Calculated properties

Li2BaS2 (space group P-3m1) by HSE06 hybrid DFT -> theoretical band gap 3.7 eV
V2MoO8 (space group P1) by DD-r2SCANH with spin-orbit coupling -> theoretical band gap 4.8 eV